LaAuZn<sub>2</sub>In intermetallic (I-4m2, no. 119), (100) facet, d<sub>slab</sub> = 4.4 Å; DFT-PBEsol; surface formation energy 1.01 J/m^2
calcium sulfide (Ca<sub>6</sub>S<sub>5</sub>) (C2/m, no. 12), (010) facet, d<sub>slab</sub> = 17.9 Å; SOGGA; electron affinity χ 2.68 eV
Ti<sub>3</sub>CoIr<sub>2</sub>Rh<sub>3</sub>Al<sub>3</sub> (Imm2, no. 44); DFT-PBEsol; density of states within about 0.4 eV of the Fermi energy 0.430 states/eV per atom; Voigt–Reuss–Hill shear modulus 105.2 GPa; polycrystalline Young's modulus (Hill) 272.9 GPa; highest phonon frequency at q = 0 for the cell used in the calculation 355.0 cm-1; ΔE<sub>mix</sub> vs. I-4m2 TiIrRhAl and I-4m2 TiCoRhAl 4.908 meV atom⁻¹; ν<sub>H</sub> 0.297
TiMo<sub>3</sub>C<sub>2</sub>N<sub>2</sub> (P3m1, no. 156), neutral hydrogen at an interstitial site (H<sub>i</sub>), calculated in a cell of 32 atoms; DFT-r2SCAN; density of states within about 0.4 eV of the Fermi energy 0.297 states/eV per atom; spin polarisation of the electronic states near the Fermi level -9.46 %; total spin magnetic moment of the cell 2.264 μ_B; largest atomic spin magnetic moment 0.373 μ_B